Compound & System & Theory & Remark & log10 of the pre-exponential factor for the reaction from the adsorbed state in s⁻¹ at 250 °C & log10(k/s⁻¹) from the adsorbed state at 250 °C \\
\hline
Ru(0001) (clean surface) & reaction HfCp(NMe2)3 → C11H22HfN3* + H* (by C-H scission; HfCp(NMe2)3 = (cyclopentadienyl)tris(dimethylamido)hafnium) at a full inhibitor layer of butyltrihydroxysilane (bound by Si(nBu)(OH)3 → SiC4H11O3* + ½ H2; 5.1 per nm²), 1.57 nm² surface unit cell, gas-phase pressure of 10 Pa & transition-state theory on r²SCAN+rVV10 & not checked against measurements; from a constrained structure, not a true saddle; with estimated vibrations & 8.4 & -49.9 \\
a-HfO2 with a surface OH coverage of 6.7 per nm² & reaction O-H* + MoCp2H2 → O-MoH2(C5H5)* + CpH (MoCp2H2 = bis(cyclopentadienyl)dihydridomolybdenum), 1.19 nm² surface unit cell, gas-phase pressure of 10 Pa & transition-state theory on r²SCAN+rVV10 & this method missed its lab check on sticking probabilities; one patch of a glass that a learned potential made & 12.2 & -7.7 \\